Computed values

At the PBE0 level, cubic Ra2LuPaO6 (space group Fm-3m) shows a net moment of 0.00 μB/atom. According to r²SCAN+rVV10, CdSi5As2 (space group P-4m2) has a net moment of 0.00 μB/atom. At the r²SCAN+rVV10 level, rhombohedral LiMo2O6 (space group R3) shows a net moment of 0.00 μB/atom. According to DFT-r2SCAN, trigonal LaCu2BS4 (space group P3_121) has a net moment of 0.00 μB/atom. At the DFT-r2SCAN level, monoclinic Mg2NbO2F3 (space group P2/m) shows a net moment of 0.00 μB/atom. According to DFT-HSE06, orthorhombic Cu3TaTe2Se2 (space group Cmm2) has a net moment of 0.00 μB/atom. At the r²SCAN+rVV10 level, trigonal KLaCd2Te4 (space group P-3m1) shows a net moment of 0.00 μB/atom. At the DFT-r2SCAN level, ThRe2SiC (space group Cmcm) shows a net moment of 0.00 μB/atom. At the DFT-r2SCAN level, Mg2ZnGa (space group I4/mcm) shows a net moment of 0.00 μB/atom. According to DFT-r2SCAN, diamond (carbon) has a net moment of 0.00 μB/atom. At the r²SCAN+rVV10 level, rhombohedral BaPr5P4 (space group R-3m) (remark: 4f moments left out) shows a net moment of 0.00 μB/atom. At the DFT-r2SCAN level, trigonal Ba5Hf2W2O15 (space group P-3m1) shows a net moment of 0.00 μB/atom. According to HSEsol, orthorhombic SrSb2Te6Se4 (space group C222_1) has a net moment of 0.00 μB/atom. At the r²SCAN+rVV10 level, rhombohedral Bi2Po3 (space group R-3m) shows a net moment of 0.00 μB/atom. According to r²SCANh, orthorhombic NaLiMg(O2)2 (space group Imma) has a net moment of 0.00 μB/atom. At the DFT-HSE06 level, IrSnP (space group Pmn21) shows a net moment of 0.00 μB/atom. According to DFT-r2SCAN, trigonal CaBi3Ge3As5O24 (space group P3) has a net moment of 0.00 μB/atom. According to DFT-r2SCAN, rhombohedral magnesium molybdate (space group R-3c) has a net moment of 0.00 μB/atom. According to r²SCAN+rVV10, In3SeS3 (space group R-3m) has a net moment of 0.00 μB/atom. According to HSEsol, chalcopyrite CuBSe2 (space group I-42d) has a net moment of 0.00 μB/atom. According to r²SCAN+rVV10, orthorhombic SnGeO4 (space group Cmmm) has a net moment of 0.00 μB/atom. At the DFT-r2SCAN level, monoclinic K2AlOHF5 (space group P2) shows a net moment of 0.00 μB/atom. At the DFT-r2SCAN level, cubic MgFeH3 (space group Pm-3m) shows a net moment of 0.20 μB/atom. According to HSE06+D3, rhombohedral Na2BaBi2 (space group R-3m) has a net moment of 0.00 μB/atom.